Computed values

Q: What does r2SCAN+D3(BJ) give for VP2S6 in R3, #146?
A: The density of states within about 0.2 eV of the Fermi level is 0.330 states/eV per atom, the spin polarisation near the Fermi level is 99.95 % and the largest spin moment on one atom is 1.392 μB.

Q: What does r²SCAN give for PtPd3P in C2/m, #12 (+1% biaxial strain in the (001) plane)?
A: The longest distance from Pt to its first shell of neighbours is 2.400 Å and the strain normal to the (001) plane is -0.824 %.